crystal & space group & theory & energy of formation [eV per atom] \\
\hline
La3LuO6 & Pm & MACE-MPA-0 (machine-learned potential) & -3.61 \\
In$_{3}$AlN$_{4}$ & P3m1, #156 & DFT-r2SCAN & -0.39 \\